DFT results

Q: What does HISS give for a Si dangling bond (backed by two N and one O) near the interface of Si4O5N2 on Si(001) (1.9 Å into the amorphous Si4O5N2 from interface 1, Fermi level at the VBM of Si, against H2 molecules) (remark: one site in one model; not checked against measurements)?
A: The ΔE$_f$ (q = +1) from the H-terminated site is 0.62 eV, the ΔE$_f$ (q = 0) from the H-terminated site is 1.91 eV and the ΔE$_f$ (q = -1) from the H-terminated site is 3.89 eV.

Task: estimate the HSE result for a near-interface Si dangling bond with three N back-bonds at Si$_3$N$_4$ on both polar faces of GaN (5.1 Å into the amorphous Si3N4 from interface 2, the N face, (000-1), of GaN against Si3N4, Fermi level at the VBM of GaN, against H2 molecules) (remark: one site in one model; not checked against measurements).
Answer: ΔE$_f$ (q = +1) from the H-terminated site 0.14 eV, ΔE$_f$ (q = 0) from the H-terminated site 1.73 eV and ΔE$_f$ (q = -1) from the H-terminated site 4.65 eV

Task: estimate the r²SCAN result for the •Si≡Si3 defect near the HfO$_2$/Si(001) interface (0.6 Å into the Si from interface 1, the upper (001) face of Si against HfO2, Fermi level at the VBM of Si, against H2 molecules) (remark: one site in one model; a nearby site is lower; a lower state of another sort isn't counted; not checked against measurements).
Answer: ΔE$_f$ (q = +1) from the H-terminated site 1.16 eV

Q: What does HSE give for an Ga3≡N• dangling bond near the Al$_2$SiO$_5$/GaN(0001) interface (in GaN, 1.2 Å from interface 2 (Al$_2$SiO$_5$ on N-face GaN(000-1)), E$_F$ at the GaN VBM, referenced to molecular H$_2$) (remark: one site in one model; not checked against measurements)?
A: The ΔE$_f$ (q = +1) from the H-terminated site is 1.78 eV, the ΔE$_f$ (q = 0) from the H-terminated site is 2.59 eV and the ΔE$_f$ (q = -1) from the H-terminated site is 4.24 eV.